Q: What does DFT (r2SCAN) give for BaCaLa2Ni in P4/mmm?
A: The λ_dip (reflectance) is 720 nm and the reflectivity at the dip wavelength is 56 %.

Q: What does DFT (r2SCAN) give for Rh9CoMn2 in #123?
A: The avg. Bader vol. (Mn) is 9.8 Å^3, the avg. Bader vol. (Co) is 10.1 Å^3 and the avg. Bader vol. (Rh) is 14.8 Å^3.

Q: What does r²SCAN+rVV10 give for Ag2TbGdTe4 in #35?
A: The m_e*[001] is 0.48 mₑ, the electron m* (∥ b) is 0.59 mₑ and the electron effective mass along a is 0.71 mₑ.

Q: What does DFT (r2SCAN) give for In12RhSc4 in #229 (remark: metallic, and in good metals electrons carry most of the heat)?
A: The bulk/shear modulus ratio is 2.32, the v_l is 3.99 km s⁻¹, the transverse acoustic velocity is 2.09 km s⁻¹, the Debye velocity is 2.34 km s⁻¹, the Debye characteristic temperature is 246 K and the κ_L,min is 0.57 W/m-K.